[DFT-r2SCAN] TaFeSi (Pnma), (100) surface, 9.2 Å film: surface energy per unit area = 3.12 J m⁻²
[DFT-HSE06] neptunium tribromide (P63/m), (0001) slab, film thickness 6.5 Å (remark: doubtful): conduction band minimum below the vacuum level = 3.31 eV
[DFT-PBEsol] Mg3AgIn12 (P4/mmm), neutral Mg vacancy (site 1 of 2), 32-atom cell, from the pure elements: defect formation enthalpy ΔH_f = 0.57 eV
[DFT-PBEsol] BiPd8Pt2 (C2/m), (100) slab, film thickness 13.8 Å: electronic density of states near the Fermi level (within about 0.2 eV) = 1.289 states/eV per atom
[DFT-HSE06] RhFe4Zr5 (P4/mmm), (110) slab, film thickness 6.7 Å: net spin moment = 0.63 μ_B/atom
[DFT (LDA)] TiHfSi4 (Pmma) (remark: doubtful: it includes the strain energy of another functional's geometry): ΔE_f = -0.67 eV per atom
[DFT-PBEsol] LaIr2In2 (I4/mmm), (100) surface, 6.4 Å film: WF = 4.09 eV
[DFT-HSE06] Ni2Ru2Mo (I4mm), (110) slab, film thickness 3.7 Å (remark: doubtful: it includes the strain energy of another functional's geometry): surface energy per unit area = 2.55 J m⁻²
[DFT-r2SCAN] HfSc2N2 (R-3m), substitutional Y on the Sc site (YSc), site fraction 1/14: electronic density of states near the Fermi level (within about 0.4 eV) = 0.527 states/eV per atom
[SCAN+rVV10] FeSi-type RuSi (P213), Te substituting for Ru, 1 in 16 (remark: doubtful: it includes the strain energy of another functional's geometry): substitution energy E_sub = 5.62 eV
[DFT-PBEsol] TiZrHf2O8 (P-42m), neutral F interstitial (F(i)), 24-atom supercell: total spin magnetic moment of the cell = 0.994 Bohr magnetons, largest local spin magnetic moment μ_spin = 0.102 Bohr magnetons
[DFT-HSE06] ZnCd2Te3 (Cc): atomic volume = 33.1 Å^3/atom
[revM06] calcium metavanadate (C2/m), substitutional Bi on the vanadium site (Bi(V)), site fraction 1/6: calculated maximum bandgap in the neighbourhood of the Fermi energy = 5.943 eV, calculated E_LUMO − E_HOMO = 5.943 eV
[PBEsol+DMFT] TiWO4 (Pmc21), substitutional N on the O site (NO) (next to 2 W), site fraction 1/16: highest long-lived on-site d-electron moment in the paramagnetic (PM) phase = 0.065 Bohr magnetons, largest instantaneous d-electron local moment = 1.231 Bohr magnetons
[PET-OMat-S (machine-learned potential)] CrV7 (I4/mmm), substitutional Nb on the Cr site (Nb(Cr)), site fraction 1/4: substitution energy E_sub = 0.47 eV
[DFT-PBEsol] MnFeGa (I4mm), (110) surface, 7.3 Å film (remark: doubtful): average nearest-neighbor distance ⟨d_NN⟩ = 2.375 Å, slab thickness d between the centres of the outermost atoms = 6.061 Å, separation of the closest pair of atoms = 2.315 Å
[DFT-PBEsol] Fe12Ga3Ge (Imm2): net spin moment = 1.60 μ_B/atom
[DFT-r2SCAN] Zn3AuPdNi (I4/mmm): ΔE_f = -0.34 eV per atom
[DFT-HSE06] CuPdLa2Ge2 (P-6m2), neutral Ge vacancy (VGe) (next to 3 Pd), 24-atom supercell (remark: doubtful: the cell's symmetry or starting geometry may have kept it from a lower structure): electronic density of states near the Fermi level (within about 0.4 eV) = 0.336 states/eV per atom
[r²SCAN+SOC] BaIn3Bi2 (C2/m), (110) surface, 10.6 Å film: calculated electronic band gap = 0.00 eV
[PBEsol+DMFT] NiCo2Ta (P4/mmm), neutral Ta vacancy (VTa), 32-atom supercell: highest long-lived on-site d-electron moment in the paramagnetic (PM) phase = 0.439 Bohr magnetons, largest instantaneous d-electron local moment = 1.494 Bohr magnetons
[DFT-HSE06] Ti4CoSn (P4/mcc), (101) surface, 6.0 Å film (remark: doubtful: it includes the strain energy of another functional's geometry): surface energy per unit area = 1.58 J m⁻²
[DFT-PBEsol] Ta2Sn (I4/mmm), (100) surface, 8.8 Å film: electronic density of states near the Fermi level (within about 0.2 eV) = 0.684 states/eV per atom
[SCAN] SiS2 (P21/c), Se substituting for Si, 1 in 12: calculated maximum bandgap in the neighbourhood of the Fermi energy = 2.135 eV, calculated E_LUMO − E_HOMO = 2.135 eV